{"compound": "amorphous multicomponent oxide with In, Ga and Zn cations in a mole ratio of 5:1:6", "system": "O atom (of a hydroxyl; neighbours Zn at 2.03 Å (which has 4 O), Ga at 2.08 Å (5 O), In at 2.51 Å (5 O); H at 0.978 Å; 0.98 Å from the defect) at interstitial H (charge -1; as a hydroxyl; nearest metals Zn at 2.4 Å, Ga at 2.5 Å, Zn at 2.6 Å, In at 2.8 Å and In at 3.0 Å)", "method": "LAK ΔSCF on r2SCAN geometries", "remark": "a learned potential made the glass; it may ionize in a larger cell; metals trap two of the electrons, and in HSE06 such forms are almost never as stable as charge +1; without the cell's charged background, about 0.2 eV higher per unit of positive charge", "O 1s BE shift vs. mean O BE of the defect-free film [eV]": 1.36}